Calculated properties

crystal, space group, system, theory, result, experiment
greenockite (cadmium(II) sulfide), -, "(11-20) surface plane, slab thickness = 8.3 Å", PBE0@PBE, ionization energy 7.16 eV, CdS (P63mc): ionisation energy 7.21 eV
molybdenum vanadium sulfide MoVS4, "P-3m1, No. 164", "neutral vanadium vacancy, supercell size: 48 atoms", r2SCAN+D3(BJ)-ATM, D(E) averaged from about 0.4 eV below to about 0.4 eV above EF 0.203 states/eV per atom; electron spin polarization in an energy window around EF -16.10 %; total spin magnetic moment of the cell 3.542 μ_B; largest on-site spin moment 0.848 μ_B, -
gallium aluminum arsenide Ga2AlAs3, "Imm2, No. 44", -, DFT (PBEsol), cell parameter a 4.025 Å; lattice parameter b 12.07 Å; length of lattice vector c 5.684 Å, -
In4N3Cl3, Cm, -, DFT (PBEsol), ΔEf -0.17 eV/atom, -
alpha-lead difluoride(001), "Pnma, No. 62", slab thickness = 15.3 Å, HSE06@PBE, computed Eg (direct) 5.862 eV, "bulk PbF2 (cubic, Fm-3m): band gap 5.0 eV"
PdNiGe2, Pmn21, "(100) surface, 3.6 Å film", DFT (PBEsol), D(E) averaged from about 0.4 eV below to about 0.4 eV above EF 0.643 states/eV per atom, -
Cu2WS4, P-42m, "sheet, 3 layers", optB88-vdW, ionization energy 5.96 eV, -
SrCdZnAs2, P3m1, -, DFT (PBEsol), ΔEf -0.61 eV/atom, -
gold, -, "(111) film, approx. thickness 12 Å, Ni instead of the outermost Au", DFT (PBEsol), mean nearest-neighbour (NN) spacing 2.647 Å; thickness excluding van der Waals radii 8.632 Å; nearest-neighbour separation between a substitutional atom and the host film 2.588 Å, -
CdZn3S3O, Amm2, -, DFT (PBEsol), ΔEf -0.77 eV/atom, -
orthorhombic barium diiodide(001), "Pnma, No. 62", slab thickness = 10.8 Å, rSCAN, ionization energy 6.97 eV, -
CuAl2-type chromium diantimonide(101), -, slab thickness = 4.3 Å, DFT (PBE), workfunction 3.99 eV, -